DFT results

OFR2 predicts that rhombohedral Pt1 Se4 W1 (space group #166) has a density of states within about 0.2 eV of the Fermi level of 0.238 states/eV per atom.
DFT (r2SCAN) predicts that cubic Mn1 Ru1 (space group #221) has a density of states within about 0.2 eV of the Fermi level of 0.507 states/eV per atom, a mean Fermi velocity of 6.009 10⁵ m/s, a spin polarisation near the Fermi level of 64.34 % and a largest spin moment on one atom of 3.378 μB.
DFT (r2SCAN) predicts that tetragonal Co1 V4 Zn4 (space group #139) (with the lattice vectors of V₄CoNi₄) has a density of states within about 0.2 eV of the Fermi level of 0.743 states/eV per atom.
HISS predicts that Ru5Co3 (space group Im-3m) has a density of states within about 0.2 eV of the Fermi level of 0.358 states/eV per atom, a spin polarisation near the Fermi level of -48.90 % and a largest spin moment on one atom of 2.285 μB.